DFT results

We ran r2SCAN+rVV10 on AuI2 in C2/m, No. 12 and found that its electronic density of states N(E_F) with SO coupling is 0.60 per eV per atom.

We ran r2SCAN on Ni3ZnB2 in C2/m, No. 12 (remark: metallic, and in good metals electrons carry most of the heat) and found that its B/G ratio is 2.28, its longitudinal sound velocity v_L is 6.57 km s⁻¹, its transverse speed of sound is 3.46 km s⁻¹, its average elastic wave velocity v_m is 3.87 km s⁻¹, its Θ_D is 550 K and its theoretical minimum κ_L is 1.7 W/m·K.

When C11H9N3O4 in P21/m, No. 11 is calculated with r2SCAN+rVV10, the N 2p electron count per atom (filled states) is 3.5 and the band center ε_2p − E_VBM of occupied N states is -4.64 eV.

When Mg3Rh5Si6 in Pmmn, No. 59 is calculated with r2SCAN, the interband contribution to ε_2 at 0.5 eV is 72, the interband contribution to ε_2 at 0.75 eV is 51, the interband contribution to ε_2 at 1 eV is 35, the interband contribution to ε_2 at 1.25 eV is 30, the interband contribution to ε_2 at 1.5 eV is 23 and the interband contribution to ε_2 at 2 eV is 15.

When CsAgPb2Cl6 in P1, No. 1 is calculated with r2SCAN+rVV10, the average net Bader charge per Cs atom is 0.88 e, the average net Bader charge per Ag atom is 0.62 e, the average net Bader charge per Pb atom is 1.33 e and the average net Bader charge per Cl atom is -0.69 e.

When Pd2ZrAl in P4/mmm, No. 123 is calculated with r2SCAN, the reflectivity for light of wavelength 450 nm is 34 %, the reflectivity for light of wavelength 550 nm is 55 %, the reflectivity for light of wavelength 633 nm is 62 % and the reflectivity for light of wavelength 650 nm is 63 %.

When Ir2InGa2 in P4/mbm, No. 127 is calculated with r2SCAN, the reflectivity for light of wavelength 450 nm is 56 %, the reflectivity for light of wavelength 550 nm is 54 %, the reflectivity for light of wavelength 633 nm is 53 % and the reflectivity for light of wavelength 650 nm is 53 %.

We ran r2SCAN on Sc2Mg3Pd4 in P-3m1, No. 164 (remark: elastically unstable) and found that its C11 is 146 GPa, its C12 is 93.7 GPa, its C13 is 58.9 GPa, its C33 is 154 GPa, its C44 is 17.5 GPa and its C14 is 25.9 GPa.

When Zr4V2In3C3 in C2/c, No. 15 is calculated with r2SCAN, the plasma frequency is 1.95 eV, the root-mean-square Fermi velocity is 2.36 ×10⁵ m/s, the ρλ is 33.9 ×10⁻¹⁶ Ω m², the lowest Drude plasma frequency is 1.60 eV, the highest plasma frequency ω_p in any direction is 2.18 eV and the electrical resistivity times electron mean free path (ρ·λ) for transport along the best axis is 27.7 ×10⁻¹⁶ Ω m².

When UBr3Cl in C2/m, No. 12 is calculated with HSE06, the computed energy band gap is 2.67 eV.

When LiTlRuBr6 in P312, No. 149 is calculated with r2SCAN+rVV10, the hole effective mass in the ab plane is 6.4 mₑ and the m_h* along c is 25 mₑ.

When RbSrInCl6 in P-31c is calculated with r2SCAN+rVV10 shifted to the HSE06 gap, the long-wavelength refractive index is 1.63, the ε_∞ is 2.67, the index of refraction at 589 nm is 1.66, the double refraction at long wavelengths is 0.015, the birefringence at a wavelength of 589 nm is 0.016 and the Abbe's number is 41.

When NaHI2O6 in C2/c is calculated with r2SCAN, the formation energy per atom is -0.65 eV atom⁻¹.

When C4H14Br2N2O in C2/c is calculated with r2SCAN with spin–orbit coupling, the SOC-corrected r2SCAN band gap is 5.23 eV.

We ran r2SCAN on CsRh3S5 in C2/m, No. 12 and found that its ΔE(VB1–VB2) is 0.14 eV.

We ran r2SCAN+rVV10 on CsCaYI6 in P-31c, No. 163 and found that its Y–I nearest-neighbor distance is 3.03 Å, its Ca–I nearest-neighbor distance is 3.12 Å and its Cs–I nearest-neighbor distance is 3.75 Å.